RPBE//rev-vdW-DF2 run on O elimination from adsorbed CF₃C(O)₂CHC(CF₃)O, leaving adsorbed hfac and O on Ir(100), hfac: hexafluoroacetylacetonate finished: transition-state energy relative to the adsorbed reactant = 0.35 eV
rev-vdW-DF2 run on reaction MoH2Cp2* → MoHCp2* + H* on Mo(110) precovered with 4.6 NH per nm², cell cross-section 1.75 nm^2 (remark: this method missed its lab check on clean surfaces' barriers; an adsorbate's ring lies on the surface, and has nearly left its metal) finished: transition-state energy relative to the adsorbed reactant = 0.13 eV
optB88-vdW//rev-vdW-DF2 run on decomposition of surface-bound RhF₆ to surface-bound RhF₅ and F on Rh(111) with 9.9 coadsorbed H atoms per nm², cell cross-section 1.01 nm^2 (remark: the same calculation in rev-vdW-DF2 missed its lab check on clean surfaces' barriers) finished: transition-state energy relative to the adsorbed reactant = 0.65 eV
rev-vdW-DF2 run on elementary step Al(N(CH₃)₂)3Br(ads) → Al(N(CH₃)₂)3(ads) + Br(ads) on ZrAl₃(110) (D0₂₃ structure, Al termination) (remark: this method missed its lab check) finished: transition-state energy relative to the adsorbed reactant = 0.64 eV
r2SCAN+rVV10//rev-vdW-DF2 run on reaction Ni(dmap)2* → Ni(CH3N(CH3)CHCH(CH3)O)(dmap)* + H* on Ni/Si-terminated NiSi(111) precovered with 1.3 dmap per nm², 1.54 nm² cell, dmap: 1-dimethylamino-2-propoxide (remark: the same calculation in rev-vdW-DF2 missed its lab check on clean surfaces' barriers; further bonds break past the saddle) finished: transition-state energy relative to the adsorbed reactant = 1.81 eV, TS energy vs. gas-phase reactant = -2.69 eV
optB88-vdW//rev-vdW-DF2 run on reaction Al(N(CH3)2)2Cl* → Al(N(CH3)2)Cl* + N(CH3)2* on Al/Cu-terminated θ-CuAl2(101) (remark: the same calculation in rev-vdW-DF2 missed its lab check) finished: transition-state energy relative to the adsorbed reactant = 0.66 eV, TS energy vs. gas-phase reactant = -1.88 eV
rev-vdW-DF2 run on Al(N(CH₃)₂)Cl* and Cl* formation from Al(N(CH₃)₂)Cl₂* on the RuAl(110) surface terminated by aluminum and ruthenium (remark: this method missed its lab check) finished: transition-state energy relative to the adsorbed reactant = 0.18 eV, TS energy vs. gas-phase reactant = -2.47 eV
optB88-vdW//rev-vdW-DF2 run on CH₃CH₂OH(ads) → CH₃CH₂O(ads) + H(ads) on Ru(0001) at a C₂H₅ precoverage of 4.9 nm⁻², cell cross-section 1.02 nm^2 (remark: the same calculation in rev-vdW-DF2 missed its lab check on clean surfaces' barriers; the layer has a lower arrangement that the search missed; the layer rearranges into a lower form than its reference; the search may have missed a lower arrangement of the layer) finished: transition-state energy relative to the adsorbed reactant = 0.51 eV, reverse reaction barrier with respect to separately adsorbed products = 1.05 eV, coverage-induced shift of the transition-state energy from its clean-surface value, both relative to the gas phase = -0.08 eV